Computed values

Task: estimate the HSE result for a neutral Au interstitial in Zr4Au3In (P4/mmm) (32-atom cell, from the pure elements) (remark: doubtful: it includes the strain energy of another functional's geometry).
Answer: formation energy 1.51 eV

Q: What does r²SCAN give for the neutral point defect V_O (site 3 of 4) in CaPbTi₂O₆ (calcium lead titanium oxide) (Amm2, orthorhombic) (30-site supercell, all Δμ = 0 relative to the elemental phases)?
A: The formation energy is 5.57 eV.

Q: What does r²SCAN give for the neutral point defect V_Br (site 1 of 2) in CaIn₂PbBr₆ (calcium indium lead bromide) (R3, rhombohedral) (30-site supercell, all Δμ = 0 relative to the elemental phases)?
A: The formation energy is 3.29 eV.

Task: estimate the SevenNet-0 (machine-learned potential) result for a neutral Y vacancy in YTaN2O (Pmc21) (40-atom cell, from the pure elements).
Answer: formation energy 7.87 eV

Q: What does GGA-PBEsol give for the neutral point defect V_Al in Y₈GaAl₂ intermetallic (P1̄, triclinic) (33-site supercell, all Δμ = 0 relative to the elemental phases)?
A: The formation energy is 1.81 eV.

Q: What does r²SCAN give for the neutral point defect V_Fr in Fr₂HgF₆ (francium mercury fluoride) (Fm3̄m, cubic) (36-site supercell, all Δμ = 0 relative to the elemental phases) (remark: doubtful)?
A: The formation energy is 6.48 eV.

Task: estimate the r²SCAN result for the neutral point defect V_Au in BaAu₆Si₈ (barium gold silicide) (R3̄, rhombohedral) (30-site supercell, all Δμ = 0 relative to the elemental phases).
Answer: formation energy 1.13 eV

Q: What does r²SCAN+SOC give for the neutral point defect v_C (site 2 of 3) in Ta₄V₂C₃ (tantalum vanadium carbide) (P3m1, trigonal) (36-site supercell, all Δμ = 0 relative to the elemental phases)?
A: The formation energy is 3.30 eV.

Task: estimate the HSE result for a neutral Cl vacancy (2-fold site) in KMnCl3 (I4/mcm) (30-atom cell, from the pure elements) (remark: doubtful: it includes the strain energy of another functional's geometry).
Answer: formation energy 4.88 eV

Task: estimate the GGA-PBEsol result for the neutral point defect P_Se (site 2 of 2) in Ge1 P2 Se3 Y6 (P1̄, triclinic) (36-site supercell, all Δμ = 0 relative to the elemental phases) (remark: doubtful: it relaxed to a cell whose proportions differ from the given one's by over 8%).
Answer: formation energy 0.55 eV

Q: What does GGA-PBEsol give for the neutral point defect Pt_Ge (site 2 of 3) in Ba₂Pt₃CuGe₄ (barium platinum copper germanide) (P4̄m2, tetragonal) (30-site supercell, all Δμ = 0 relative to the elemental phases)?
A: The formation energy is 1.05 eV.

Task: estimate the PET-OMat-S (machine-learned potential) result for the neutral point defect Mo_Ga in MoNi₉Ga₂ intermetallic (P4/mmm, tetragonal) (48-site supercell, all Δμ = 0 relative to the elemental phases).
Answer: formation energy 1.17 eV